With LC-ωPBE-D3(BJ)/SMD//B3LYP-D4, we obtain for the aq. reaction forming Hf(OH)₃(NH₂) plus Hf(OH)₄ from NH₃ plus Hf(OH)₃(OHf(OH)₃) (undissociated molecules at 1 mol/L in pure water, no explicit solvent) (remark: checked against only a few measurements) a Gibbs energy of reaction at 25 °C of 83.8 kJ/mol.